scalar-relativistic LDA predicts that a single gas-phase pair of neutral Al and Ta atoms (lowest state found, referenced to the free atoms) (remark: not checked against measurements) has an interatomic potential at 0.6 Å of 737.5 eV, an interatomic potential at 0.7 Å of 429.7 eV and an interatomic potential at 0.8 Å of 267.1 eV.

scalar-relativistic r2SCAN predicts that a single gas-phase pair of neutral B and Cu atoms (lowest state found, referenced to the free atoms) (remark: not checked against measurements) has an interatomic potential at 1.4 Å of 0.140 eV, an interatomic potential at 1.5 Å of -1.248 eV and an interatomic potential at 1.6 Å of -2.092 eV.

scalar-relativistic LDA predicts that a single gas-phase pair of neutral Ca and Re atoms (lowest state found, referenced to the free atoms) (remark: not checked against measurements) has an interatomic potential at 0.7 Å of 626.7 eV, an interatomic potential at 0.8 Å of 368.2 eV and an interatomic potential at 0.9 Å of 220.8 eV.

scalar-relativistic r2SCAN predicts that an isolated pair of neutral B and Hf atoms (lowest electronic state found, relative to the separate atoms) (remark: not checked against measurements) has an interatomic potential at 0.15 Å of 10615.3 eV, an interatomic potential at 0.2 Å of 5845.0 eV, an interatomic potential at 0.25 Å of 3540.7 eV, an interatomic potential at 0.3 Å of 2303.0 eV, an interatomic potential at 0.35 Å of 1561.6 eV and an interatomic potential at 0.4 Å of 1085.2 eV.

scalar-relativistic CCSD(T) gives an isolated pair of neutral K and Zn atoms (lowest electronic state found, relative to the separate atoms) (remark: not checked against measurements) an interatomic potential at 1.1 Å of 58.40 eV, an interatomic potential at 1.2 Å of 39.75 eV, an interatomic potential at 1.3 Å of 27.43 eV, an interatomic potential at 1.4 Å of 19.32 eV, an interatomic potential at 1.5 Å of 13.96 eV and an interatomic potential at 1.6 Å of 10.34 eV.

scalar-relativistic ωB97M-V gives a single gas-phase pair of neutral O and Ne atoms (lowest state found, referenced to the free atoms) (remark: not checked against measurements) an interatomic potential at 1.3 Å of 4.559 eV, an interatomic potential at 1.4 Å of 3.573 eV, an interatomic potential at 1.5 Å of 3.013 eV, an interatomic potential at 1.6 Å of 2.030 eV, an interatomic potential at 1.8 Å of 0.845 eV and an interatomic potential at 2 Å of 0.338 eV.

scalar-relativistic Hartree-Fock predicts that an isolated pair of neutral He and Rh atoms (lowest electronic state found, relative to the separate atoms) (remark: not checked against measurements) has an interatomic potential at 0.07 Å of 10567.0 eV, an interatomic potential at 0.1 Å of 6146.1 eV, an interatomic potential at 0.125 Å of 4241.2 eV, an interatomic potential at 0.15 Å of 3072.2 eV, an interatomic potential at 0.2 Å of 1802.0 eV and an interatomic potential at 0.25 Å of 1172.3 eV.

scalar-relativistic ωB97M-V gives a single gas-phase pair of neutral Be and C atoms (lowest state found, referenced to the free atoms) (remark: not checked against measurements) an interatomic potential at 0.05 Å of 5144.3 eV, an interatomic potential at 0.07 Å of 3318.3 eV, an interatomic potential at 0.1 Å of 2024.7 eV, an interatomic potential at 0.125 Å of 1456.6 eV, an interatomic potential at 0.15 Å of 1093.8 eV and an interatomic potential at 0.2 Å of 663.2 eV.

scalar-relativistic r2SCAN gives a single gas-phase pair of neutral Al and Cl atoms (lowest state found, referenced to the free atoms) (remark: not checked against measurements) an interatomic potential at 1.5 Å of 2.737 eV, an interatomic potential at 1.6 Å of -0.565 eV and an interatomic potential at 1.8 Å of -3.940 eV.

scalar-relativistic Hartree-Fock gives a single gas-phase pair of neutral He and Y atoms (lowest state found, referenced to the free atoms) (remark: not checked against measurements) an interatomic potential at 0.3 Å of 707.9 eV, an interatomic potential at 0.35 Å of 513.6 eV, an interatomic potential at 0.4 Å of 380.0 eV, an interatomic potential at 0.45 Å of 283.8 eV, an interatomic potential at 0.5 Å of 213.9 eV and an interatomic potential at 0.6 Å of 126.1 eV.

scalar-relativistic PBE0 predicts that a single gas-phase pair of neutral Na and Te atoms (lowest state found, referenced to the free atoms) (remark: not checked against measurements) has an interatomic potential at 0.7 Å of 395.9 eV, an interatomic potential at 0.8 Å of 250.6 eV, an interatomic potential at 0.9 Å of 156.2 eV, an interatomic potential at 1 Å of 98.11 eV, an interatomic potential at 1.1 Å of 63.00 eV and an interatomic potential at 1.2 Å of 41.52 eV.

scalar-relativistic Hartree-Fock gives an isolated pair of neutral Xe and Bi atoms (lowest electronic state found, relative to the separate atoms) (remark: not checked against measurements; lacks spin-orbit coupling, which matters here) an interatomic potential at 1.2 Å of 183.4 eV, an interatomic potential at 1.3 Å of 126.7 eV, an interatomic potential at 1.4 Å of 89.31 eV, an interatomic potential at 1.5 Å of 63.85 eV, an interatomic potential at 1.6 Å of 46.10 eV and an interatomic potential at 1.8 Å of 24.51 eV.